Computed values

r2SCAN+rVV10 gives the band of the wag of NH2 bonded to Si (mixed with the Si-N stretch of NH2 bonded to Si; 4 modes per cell) at the reacting site before the step N-H* + HfCl4 → N-HfCl3* + HCl on Si(100)-(2×1) surface made up of H–Si–Si–NH2 dimers with all NH2 groups on one side of the row (simulation cell of 1.2 nm²) an ω_harm (intensity-weighted mean) of 528 cm-1 and a harmonic frequency with H replaced by D of 419 cm-1. PBEsol predicts that the band of the O-H stretch of OH bonded to Si (2 modes per cell) on a-SiO2 (4.1 OH/nm²) (simulation cell of 1.5 nm²) (remark: such values missed their lab check in r2SCAN+rVV10; one small patch, and a learned potential made the glass) has an ω_harm (intensity-weighted mean) of 3742 cm-1.